Ti12O23(O2) [Cm] / HSE06 / computed band gap: 3.94 eV
Cu4ZnAl [Pmmn] / r2SCAN / density: 7.89 g/cm³ / energy above competing phases: 2 meV/atom / cohesive energy: 3.61 eV/atom / states at Fermi level: 0.29 per eV per atom
Cd2ZrSiN4 [Pc] / HSE06 / computed band gap: 2.40 eV
AgMg2AlTe4 [I-42m] / derived from HSE06, and from the study of doping limits (r2SCAN+rVV10, against HSE06's band edges) / span between the two doping limits: 0.98 eV
BiAs3O6 [P4332] / r2SCAN+rVV10 / volume: 16.2 Å³/atom
half-Heusler LiInSn / r2SCAN / net moment: 0.00 μB/atom
θ-TaN [P-6m2] / the RPA on formation and cohesion (on r2SCAN's orbitals) / formation energy by the RPA: -1.26 eV per atom / cohesive energy by the RPA: 7.68 eV per atom; vs expt.: TaN (hexagonal, P-62m): cohesive energy 7.8 eV per atom (atomization enthalpy at 298 K, thermochemical cycle); TaN (phase not stated): formation enthalpy -58.2 kcal/mol, or -1.26 eV/atom (298 K)
Al5Mo7N14 [C2221] / r2SCAN / bulk modulus: 289 GPa
Hf2Ta6C6N3 (001) [C2/m] / r2SCAN / surface energy: 1.29 J/m2
ilmenite-type ZnSiO3 [R-3] / HSE06+D3 / computed least direct gap: 6.44 eV / density: 5.36 g/cm³ / energy above competing phases: 65 meV/atom; vs expt.: density 5.253 g/cm³ (ilmenite, X-ray density, powder X-ray diffraction)
Sc5N7 [P4/mmm] / r2SCAN+rVV10 / volume: 12.3 Å³/atom
GaGe3 [I-42d] / r2SCAN+rVV10 / shear modulus: 15 GPa / Young's modulus: 41 GPa
Cs4CdAs14 [C2] / r2SCAN+rVV10 / net moment: 0.00 μB/atom
TlLa15O24 [R-3] / HSE06 / computed least direct gap: 3.84 eV / computed band gap with spin-orbit coupling: 3.69 eV
La4Ni13Br [R-3m] / r2SCAN, with faces that a learned potential relaxed and DFT didn't / formation energy of a 5 nm particle, from slabs that a learned potential relaxed and DFT didn't: -0.219 eV per atom
MgNiIr5CdB2 [Cmmm], (110) surface / r2SCAN / surface energy: 2.15 J/m2
Sc2CuAl [Fm-3m] / r2SCAN / shear modulus: 44 GPa / Young's modulus: 114 GPa
CsGe4Nb16Te16 [P4/m] / PBEsol / net moment: 0.00 μB/atom
MnFe3Si4 (21-31) [R3] / r2SCAN / surface energy: 2.14 J/m2
BaTiN2 [P4/nmm] / HSE06 / computed least direct gap: 1.97 eV / computed band gap with spin-orbit coupling: 1.71 eV
Hf2OsAl3 [P63/mmc] / r2SCAN, from the Fermi surface / mean plasma frequency: 3.03 eV
Nb4AlC3 [P63/mmc] / r2SCAN / energy of the cheapest swap of two unlike atoms: 3.23 eV
Cs3InO3 [Cmce], (001) surface / r2SCAN / adsorption energy of whole H2 in r2SCAN: -0.14 eV
scheelite SrWO4 [I41/a] / r2SCAN+U / density: 6.33 g/cm³ / energy above competing phases: -115 meV/atom; vs expt.: density 6.354 g/cm³ (scheelite)